Calculated properties

GeSi5C2 [#160] by PBE (remark: doubtful: it includes the strain energy of another functional's geometry) => heat of formation 0.34 eV/atom
niobium ditelluride [#194] by r²SCAN+rVV10 => heat of formation -0.53 eV/atom
TiNbO4 [I-4m2] by LDA => heat of formation -3.18 eV/atom
In2AlAs3 [#6] by r2SCAN => heat of formation -0.46 eV/atom